Simulation summary

| Crystal | Functional | Activation barrier from the separately adsorbed reactants [eV] |
|---|---|---|
| SiF* + H* -> HF* + Si* step on the Ru(0001) slab | RPBE//rev-vdW-DF2 | 2.39 |